PBE0-D3(BJ)//ωB97X-D3(BJ) run on the gas-phase dissociative ionization e⁻ + Ti(OH)3 → Ti(OH)2 + OH⁺ + 2 e⁻ (remark: not checked against measurements) finished: 0 K thermochemical threshold energy = 17.92 eV
ωB97M(2)//PBE0-D3(BJ) run on gas-phase reaction Co(SiH3)(CO)4 → Co(CO)4 + SiH3 (remark: not checked against measurements; far from the other functionals) finished: bond-breaking enthalpy at 298 K = 334.2 kJ/mol
r2SCAN run on indium gallium oxide (amorphous, 1 In per 1 Ga), Ga atom (bonded to 4 O; 2.82 Å from the defect) at interstitial H (charge -1; as a hydroxyl; nearest metals Ga at 2.4 Å, In at 2.6 Å, In at 2.7 Å, Ga at 2.8 Å and Ga at 2.9 Å) (remark: not checked against measurements; a learned potential made the glass; the structure isn't a minimum in HSE06; metals trap two of the electrons, and in HSE06 such forms are almost never as stable as charge +1; includes a lasting rearrangement of the glass; without the cell's charged background, about 0.2 eV higher per unit of positive charge; with the core hole its sign may differ) finished: initial-state Ga 1s core-level shift (CLS) from the mean Ga binding energy in the defect-free film = -0.18 eV, ΔEB(Ga 1s, initial state) with respect to the same site in the defect-free cell = 0.00 eV
r2SCAN run on polar Pca2₁ phase of Hf0.5Zr0.5O2 with 3.12 cat.% La and F on 1.56% of anion sites, unstressed, one Zr16Hf15LaO63F special quasi-random structure, single-domain, long axis labelled 1, positive 3 along the polarization relative to the fluorite parent phase (remark: not checked against measurements) finished: stiffness tensor element c11 = 349 GPa, stiffness tensor element c22 = 391 GPa, stiffness tensor element c33 = 380 GPa, stiffness tensor element c23 = 130 GPa, stiffness tensor element c13 = 103 GPa, stiffness tensor element c12 = 137 GPa
rev-vdW-DF2 run on antiparallel bilayer of HfS2 on H-MoTe2 midway between AbA BaC and AbA CbA stacking, sites labeled bottom to top, uppercase for anions and lowercase for cations, strained to the same lattice parameter (remark: not checked against measurements; rough, as the gap is nearly or fully closed) finished: change in electrostatic potential from the bottom vacuum to the top vacuum = -300.1 mV
optB88-vdW//rev-vdW-DF2 run on OH adsorbed on Si-terminated tetragonal MoSi2(112) precovered with 14.5 O per nm², 1.24 nm² cell (remark: the same calculation in rev-vdW-DF2 missed its lab check on clean surfaces; the surface itself rearranges; the layer rearranges into a lower form than its reference; the layer has a lower arrangement that the search missed; may include a further rebuilding of the surface) finished: E_f (vs. H2O(g), H2(g)) = -1.18 eV, adsorption energy difference from the bare surface (positive if weaker) = 0.22 eV
r²SCAN+rVV10 run on Cu_2 on the α-cristobalite SiO2(101) surface, surface F concentration 4.9 nm⁻², no reaction with the surface (remark: this method missed its lab check) finished: energy of the heaped or upright form less the flat-lying form = -0.11 eV
rev-vdW-DF2 run on parallel-aligned GaSe homobilayer halfway along the AbbA BccB to AbbA CaaC switching pathway, sites labeled bottom to top, uppercase for anions, external vertical electric field D/ε0, upward taken as positive, frozen geometry (remark: not checked against measurements) finished: energy relative to AbbA BccB stacking at -2 V/nm = 14.68 meV per unit cell, energy relative to AbbA BccB stacking at -1 V/nm = 14.54 meV per unit cell, energy relative to AbbA BccB stacking at -0.4 V/nm = 14.45 meV per unit cell, energy relative to AbbA BccB stacking at 0 V/nm = 14.39 meV per unit cell, energy relative to AbbA BccB stacking at 0.4 V/nm = 14.32 meV per unit cell, energy relative to AbbA BccB stacking at 1 V/nm = 14.20 meV per unit cell